DFT results

Zn-Ta co-doped wurtzite GaN with 8.33% Zn and 4.17% Ta on the cation sites, σ = 0, Ga42Zn4Ta2N48 SQS (one configuration), homogeneous P reversal, wurtzite → h-BN-like → inverted wurtzite by r²SCAN+rVV10 (remark: not checked against measurements) → polarization reversal barrier 415.3 meV per formula unit, energy of the switched state referenced to the as-built state, dopants staying on the same sites 2.2 meV per formula unit, P_s along c (ΔP/2) 132.2 μC cm⁻²
orthorhombic GeSe, yttrium-on-germanium substitution by DD-RSH-CAM (remark: a further charge may be stable; this method missed its lab check) → most positive thermodynamically stable charge state 1 e, lowest stable charge state 0.00 e